- Pt(MeCp)Me3 adsorbed on Ru(0001), with a quarter layer of O in hcp hollows (2×2), coverage 0.99 per nm², intact: rev-vdW-DF2 (remark: partly dissociated, with a bond stretched by over 18%) minimum C-Ru distance between adsorbate C and surface Ru 2.21 angstrom